DFT results

When a (100)-oriented tetragonal HfO2 surface (10.8 Å slab) is calculated with PBE0@PBE, the ionization energy is 7.5 eV. When a (010)-oriented In4GaAlN6 surface in Cm, #8 (10.2 Å slab) is calculated with PBEsol, the ionization energy is 5.3 eV. We ran PBEsol on a Se_{Sn}⁰ center in a sheet of SnSSe (supercell of 36 atoms at an in-plane biaxial strain of +2.4%) (remark: doubtful) and found that its ionization energy is 6.2 eV. When the (11-20) surface of Mn2SSe in P3m1 (4.0 Å film) is calculated with vdW-DF2 (remark: not the ground state), the ionization energy is 5.0 eV.